Simulation summary

r2SCAN run on L21 SnMnRu2 (remark: not the ground state) finished: volume = 14.9 A^3/atom
MACE-MPA-0+D3(BJ) (machine-learned potential) run on GaScO3 (Cm, No. 8), at the lattice parameters of InGaO3 finished: lowest zone-center optical phonon frequency (negative if imaginary) = 63.17 1/cm
PBEsol run on GeSi2 (Cm, No. 8) finished: lattice parameter along the a axis = 16.95 Å, lattice parameter b = 3.894 Å, lattice constant c = 7.785 Å, theoretical density = 3.420 g/cm3, average nearest-neighbor distance ⟨dNN⟩ = 2.371 Å, cell angle beta (conventional cell) = 103.3 degrees
PET-OMat-S (machine-learned potential) run on RuSiS4 (Cmmm, No. 65) finished: volume = 17.4 A^3/atom